Calculations on the neutral zirconium vacancy (VZr) in ZrTiN (space group No. 65) (24 atoms/cell) with r²SCAN yield a density of states within about 0.4 eV of the Fermi level of 0.576 states/eV per atom.
With LDA, we obtain for neutral indium on the arsenic site (InAs) (next to 3 Ga and 1 In) in InGa<sub>2</sub>As<sub>2</sub>Sb (space group No. 156) (24 atoms/cell) a density of states within about 0.4 eV of the Fermi level of 0.225 states/eV per atom.
With optB88-vdW, we obtain for a bismuth substitutional on zirconium (BiZr) (site 2 of 2) in HfZr<sub>2</sub>TiN<sub>4</sub> (space group No. 25) (with 25% bismuth) a density of states within about 0.4 eV of the Fermi level of 0.398 states/eV per atom.
Calculations on YRu<sub>3</sub>B<sub>2</sub> (space group No. 65) (-1.6% biaxial strain in the (10-10) plane) with LDA yield a density of states within about 0.4 eV of the Fermi level of 0.626 states/eV per atom.
With AM05, we obtain for a neutral B interstitial in HfZrCN (space group P4/mmm) (32-atom cell) a density of states within about 0.4 eV of the Fermi level of 0.247 states/eV per atom.
With r²SCAN, we obtain for HfTi<sub>7</sub>Si<sub>8</sub> (space group No. 6) a density of states within about 0.4 eV of the Fermi level of 0.361 states/eV per atom.
With GGA-PBE, we obtain for TiVO4 (space group I-4m2) (remark: doubtful) a density of states within about 0.4 eV of the Fermi level of 0.449 states/eV per atom and a spin polarisation near the Fermi level of 91.52 %.
With GFN1-xTB (tight binding), we obtain for Nb<sub>2</sub>S<sub>3</sub>Se (space group No. 156) a density of states within about 0.4 eV of the Fermi level of 1.020 states/eV per atom.